{"compound": "ScPd₂Ni", "space_group": "#123", "method": "DFT-PBEsol", "lattice constant a [Å]": 3.905, "lattice constant c [Å]": 3.758}
{"compound": "HfZrVS₆", "space_group": "#8", "system": "2D form, layer count 2", "method": "r²SCAN+D3(BJ)", "largest spin moment on one atom [μB]": 1.081}